Computed values

1. ZnNi4O8 [R-3m]: HSE06 largest atomic moment 1.70 μB, magnetisation 0.00 T, lead of parallel spins over the best other order -8 meV per magnetic atom